Computed values

r2SCAN+U predicts that the (110) surface of PdCrTiO6 (space group P42nm) (remark: with the H2O split) has an adsorption energy of H₂O at a cation site of -1.37 eV and an adsorption energy difference (CO minus H₂O) at a metal or metalloid cation site of 0.85 eV.

r2SCAN meta-GGA predicts that In₁₆As₁₆O (space group Pm) (NSP calculation) has a V/N of 28 Å^3/atom.

r2SCAN meta-GGA predicts that the (1 0 0) RhAsSe surface (space group P2₁3) has an ionization potential (IP) of 5.1 eV.

r2SCAN meta-GGA gives Mn₄Fe₃Al (space group C2/m) an E_f of 0.0 eV atom⁻¹.

HSE06 hybrid DFT gives Cu2CdSnSe2S2 (space group C2) a calculated band gap of 0.9 eV.

r2SCAN meta-GGA gives Cu₆TiVSe₈ (space group F4̄3m) a V/N of 22 Å^3/atom.

r2SCAN+rVV10 gives Mn₃(PO₄)₂ (space group P2₁/c) a compression modulus of 91 GPa.

r2SCAN meta-GGA gives BaCu4O4 (space group P4/nbm) (remark: the magnetic order is undecided) a magnetic moment per atom of 0.2 μB/atom.

r2SCAN meta-GGA predicts that CaCu₄P₂ (space group R3̄m) has a magnetic moment per atom of 0.0 μB/atom.

r2SCAN meta-GGA predicts that Si at infinite dilution in Ta₂VC₂ (space group R3̄m) has an E_sol(Si_C) of 2.39 eV, a heat of solution of silicon on the carbon sublattice at the solubility limit of 3.30 eV and a volume change per Si atom substituting for C of 9.7 Å3.

r2SCAN+rVV10 predicts that the (101̄1) Pd₂SbPo surface (space group P6̄m2) has a specific surface energy of 0.7 J m⁻².

r2SCAN meta-GGA predicts that the (0001) hcp Sc surface has a specific surface energy of 1.3 J m⁻².